{"compound": "KCl (110) surface", "system": "11.3 Å slab", "method": "r²SCAN", "surface energy [J/m²]": 0.30, "lab value": "KCl (Fm-3m): mean surface energy = 0.11 J/m² (298 K)"}
{"compound": "MoWS4", "system": "free-standing 2D crystal", "method": "optB86b-vdW", "electron affinity [eV]": 4.28}
{"compound": "rocksalt NiH", "method": "GGA-PBEsol", "energy of formation [eV per atom]": -0.15, "lab value": "formation enthalpy = -4.4 kJ/mol, or -0.0228 eV/atom"}
{"compound": "rhombohedral Mg2SiGeO6", "space_group": "R3", "method": "GGA-PBE", "density [g/cm³]": 4.315, "mean distance to the nearest neighbour [Å]": 1.869, "lattice constant a [Å]": 4.977, "lattice constant c [Å]": 13.20, "mean distance from Ge to its 6 nearest neighbours [Å]": 1.950, "mean distance from Si to its 6 nearest neighbours [Å]": 1.832}